DFT results

crystal & system & theory & remark & unrelaxed binding energy of F (cost of removal as a neutral atom, all atoms fixed) [eV] \\
\hline
clean Si(100)-p(2×2) buckled-dimer surface after addition of 3.4 HF per nm² & recoil ejection of F from the surface, outermost F coordinated to 1 Si of the surface, kicked straight out along the normal, lateral cell area 1.18 nm², 0 K & HSE06 on r2SCAN geometries & the same calculation in r2SCAN missed its lab check on differences between elements' cohesive energies & 5.70 \\